compound & symmetry & method & remark & highest zone-center phonon [cm-1] \\
\hline
TiPb$_2$GeO$_6$ & Fm$\bar{3}$m, no. 225 & DFT-HSE06 & without LO-TO splitting & 803 \\
BaNbO2N & Pmc21 & DFT-r2SCAN & without LO-TO splitting & 938 \\
ordered Ba$_{0.5}$Sr$_{0.5}$ZrSe$_{0.5}$S$_{2.5}$ & Pmc2$_1$, no. 26 & r²SCANh & without LO-TO splitting & 401 \\
Ta$_2$ZnCuCaN$_5$ & Cc, no. 9 & DFT-HSE06 & without LO-TO splitting & 898 \\
ordered Sn$_{0.5}$Ge$_{0.5}$S & Pmc2$_1$, no. 26 & r²SCANh & without LO-TO splitting & 329 \\
BaCa3Sc2Ta2O12 & Pn-3 & DFT-r2SCAN & without LO-TO splitting & 814 \\
Mg$_2$SnCN$_4$ & P$\bar{3}$m1, no. 164 & DFT-r2SCAN & without LO-TO splitting & 2229 \\
MgB2O4 & I41/acd & DFT-r2SCAN & without LO-TO splitting & 1525 \\
ordered CaMg$_{1.5}$Zn$_{0.5}$P$_2$ & P$\bar{3}$m1, no. 164 & r²SCANh & without LO-TO splitting & 367 \\
VTa$_9$O$_{25}$ & I$\bar{4}$, no. 82 & r²SCAN+U & without LO-TO splitting & 1030 \\
ZnTiO3 & P21/c & r²SCANh & without LO-TO splitting & 754 \\
CsSbO3 & C2/m & PBE0 & without LO-TO splitting & 820 \\
TaAlCa$_2$N$_4$ & I$\bar{4}$, no. 82 & DFT-HSE06 & without LO-TO splitting & 876 \\
Zr$_3$SeS$_5$ & P31m, no. 157 & r²SCAN+rVV10 & without LO-TO splitting & 323 \\
Ti$_3$Mg$_2$O$_8$ & C2/m, no. 12 & r²SCANh & without LO-TO splitting & 722 \\